Simulation summary

With r2SCAN+rVV10, we obtain for a single Si atom adsorbed on Ir(110) (remark: this method missed its lab check on barriers; the program warned about an electronic state; the slab's magnetism may be an artefact) an Ea for hopping along the fast-diffusion direction of 0.313 eV, a surface migration energy by the hopping mechanism, second easiest direction of 1.117 eV and an activation barrier for atomic exchange between the adatom and the surface layer of 1.064 eV.